YInOS2 (P4/nmm) / MACE-MPA-0 (machine-learned potential) (remark: without LO-TO splitting) / highest optical phonon frequency at Γ 531 cm^-1
TiInF6 (R-3m, rhombohedral) / SevenNet-l3i5 (machine-learned potential) (remark: without LO-TO splitting) / highest optical phonon frequency at Γ 593 cm^-1
Nb2Mo5 (R-3m, rhombohedral) / PET-OMat-S (machine-learned potential) (remark: without LO-TO splitting) / highest optical phonon frequency at Γ 244 cm^-1
Co4Ni5 (I4/mmm, tetragonal) / EAM (force field) (remark: without LO-TO splitting) / highest optical phonon frequency at Γ 274 cm^-1
W3TiC2Ge2 (P3m1, trigonal) / PET-MAD-S 1.6 (machine-learned potential) (remark: without LO-TO splitting) / highest optical phonon frequency at Γ 624 cm^-1
InLuGe2O7 (C2/m, monoclinic) / MACE-MPA-0 (machine-learned potential) (remark: without LO-TO splitting) / highest optical phonon frequency at Γ 886 cm^-1
MoAg (Pm-3m, cubic) / EAM (force field) (remark: without LO-TO splitting) / highest optical phonon frequency at Γ 194 cm^-1
RuPdAs (F-43m, cubic) / hybrid DFT (HSE06) (remark: without LO-TO splitting) / highest optical phonon frequency at Γ 248 cm^-1
Ir2PtCu (P4/mmm, tetragonal) / DFT (PBEsol) (remark: without LO-TO splitting) / highest optical phonon frequency at Γ 242 cm^-1
V5Ru (P4/mmm, tetragonal) / DFT (PBEsol) (remark: without LO-TO splitting) / highest optical phonon frequency at Γ 321 cm^-1
Na2ZnSnSe4 (I-42m, tetragonal) / DFT (PBEsol) (remark: without LO-TO splitting) / highest optical phonon frequency at Γ 250 cm^-1
NiAg2CuIn2 (P3m1, trigonal) / MACE-MPA-0 (machine-learned potential) (remark: without LO-TO splitting) / highest optical phonon frequency at Γ 175 cm^-1